First-principles data

formula; symmetry; system; theory; remark; result; experimental value
YSH; P-6m2; -1.6% biaxial strain in the (11-20) plane; hybrid DFT (HSE06); -; calculated band gap 2.4 eV; -
Zn2SSe; P-4m2; +2.4% biaxial strain in the (001) plane, other dimensions held; DFT (PBEsol); -; "lowest ω_opt(Γ) (< 0 if imaginary) 64.09 cm^-1; relative permittivity ε_r (electronic contribution, averaged over directions) 6.834; long-wavelength refractive index n_∞ averaged over polarisation directions 2.614; n_e − n_o -0.025"; -
BiSbAlS4Br; Cm; ε_biax = -2.4% in the (001) plane; r2SCAN+D3(BJ); -; lowest ω_opt(Γ) (< 0 if imaginary) 55.07 cm^-1; -
Cd4Cl3FAt4; I-42m; -; HSE06+D3; -; calculated band gap 1.2 eV; -
ordered Hg0.5Cd0.5Se0.75Te0.25; Pm; ε_biax = +1.5% in the (100) plane; DFT (r2SCAN); -; "maximum distance from Se to its first-shell neighbors 2.730 Å; out-of-plane strain normal to (100) -1.268 %"; -
ZrTiAg; I4mm; -1% uniaxial strain along [100]; EAM (force field); -; lowest ω_opt(Γ) (< 0 if imaginary) 106.8 cm^-1; -
Rb2CsNbSe4; I-42m; -; SevenNet-0 (machine-learned potential); "doubtful: it relaxed to a cell whose proportions differ from the given one's by over 8%; without LO-TO splitting"; highest phonon wavenumber at q = 0 (without LO–TO splitting) 309 cm^-1; -
TaRh; P4/mmm; -; WC; -; calculated band gap 0.0 eV; TaRh (phase not stated): band gap 0 eV (a metal, no gap)
In3Zn2Sn; P4/mmm; -; vdW-DF-cx; -; calculated band gap 0.0 eV; -
SrPbF6; P312; -; DFT (r2SCAN); -; m_e* 1.04 m_e; -
Sr2MgSb2; Cmc21; -; PET-OMat-S (machine-learned potential); -; "lowest ω_opt(Γ) (< 0 if imaginary) 58.14 cm^-1; κ_l,avg (300 K) 1.623 W m⁻¹ K⁻¹; mean κ_lat of the monoisotopic crystal at room temperature 1.634 W m⁻¹ K⁻¹"; -
GePTe3; R-3; ε_biax = +1.5% in the (0001) plane; rVV10; -; "E_strained − E_unstrained 2.884 meV/atom; average in-plane stress (σ_xx + σ_yy)/2 (tensile > 0) 0.974 GPa"; -
MgHfN2; R-3m; at p = 2.5 GPa; DFT (r2SCAN); -; "unit-cell parameter a 3.161 Å; lattice parameter c 15.23 Å; ρ_calc 8.721 g/cm³; mean NN distance 2.206 Å; smallest first-neighbour distance of hafnium 2.188 Å; maximum distance from Hf to its first-shell neighbors 2.188 Å"; -
TiIrZnAl; F-43m; -; MS0; -; V/N 14 Å³ per atom; -
NaAgIn2Se3Te; P1; -; DFT (PBEsol); -; bulk modulus 29 GPa; -
YSc2In2N5; Cm; +4.5% biaxial strain in the (001) plane, other dimensions held; DFT (r2SCAN); without LO-TO splitting; highest phonon wavenumber at q = 0 (without LO–TO splitting) 564 cm^-1; -